Calculated properties

Within RPBE on rescaled rev-vdW-DF2 geometries, Zr substituted for one N atom in the top plane of the N-terminated ε-TaN(10-11) surface (Zr displaced from the lattice site after relaxation) (remark: the same calculation in rev-vdW-DF2 missed its lab check on pure metals) is found to have a substitution energy of Zr for N, Zr from solid Zr, N returned to gaseous NH3 minus 3/2 H2 of 2.25 eV.
substitutional H at the Mo site 4.6 Å below the Mo/Si-terminated (110) surface of tetragonal MoSi2 (H relaxed to one side of the vacancy, including the energy of vacancy formation) was studied in RPBE on rescaled rev-vdW-DF2 geometries (remark: the same calculation in rev-vdW-DF2 missed its lab check on pure metals), where its E_f(H_Mo) with μ_H = ½ E(H2, g) and μ_Mo from bulk Mo equals 4.25 eV.
H in place of one Mo atom 2.1 Å below the Mo(110) surface (H sits at the side of the vacancy, whose formation is included) was studied in RPBE on rescaled rev-vdW-DF2 geometries (remark: the same calculation in rev-vdW-DF2 missed its lab check on pure metals; metastable, as the impurity lies lower away from the site), where its E_f(H_Mo) with μ_H = ½ E(H2, g) and μ_Mo from bulk Mo equals 2.54 eV and its seg. energy (ref. like site at depth 4.4 Å, negative favors this site) equals 0.01 eV.
Ni-terminated δ-Ni2Si(100) with H substituted for one Si atom 0.6 Å below the surface (axis setting b < a < c, H sits beside the vacancy centre, formation of the vacancy included) was studied in BEEF-vdW on rescaled rev-vdW-DF2 geometries (remark: the same calculation in rev-vdW-DF2 missed its lab check on pure metals; the clean slab may be magnetic), where its E_f(H_Si) with μ_H = ½ E(H2, g) and μ_Si from bulk Si equals 2.13 eV.
Within rev-vdW-DF2, a single Zr dopant replacing a host atom 1.9 Å under the Pd(100) surface (remark: this method missed its lab check on pure metals) is found to have a substitution energy of Zr for Pd relative to bulk Zr and bulk Pd of -4.22 eV and a seg. energy (ref. like site at depth 3.9 Å, negative favors this site) of -0.26 eV.
Within RPBE on rescaled rev-vdW-DF2 geometries, Zr in place of one Al atom 4.2 Å below the Al/Ni-terminated NiAl(110) surface (remark: the same calculation in rev-vdW-DF2 missed its lab check on pure metals) is found to have a substitution energy of Zr for Al relative to bulk Zr and bulk Al of 0.99 eV.
Within r²SCAN+rVV10 on rescaled rev-vdW-DF2 geometries, C49-TiSi2(021), Si-terminated, with one Si at 5.4 Å depth replaced by Ag (a shortest, c intermediate, b longest axis) (remark: the same calculation in rev-vdW-DF2 missed its lab check on pure metals; the real surface would probably be partly covered by its own adatoms) is found to have a substitution energy of Ag for Si relative to bulk Ag and bulk Si of 1.74 eV.
Within rev-vdW-DF2, a single Mg impurity on a subsurface Ni site 2.0 Å deep in ferromagnetic Ni(111) (remark: this method missed its lab check on pure metals) is found to have a formation energy of substitutional Mg on the Ni site, referenced to solid Mg and ferromagnetic solid Ni of -0.26 eV and a seg. energy (ref. like site at depth 4.0 Å, negative favors this site) of -0.14 eV.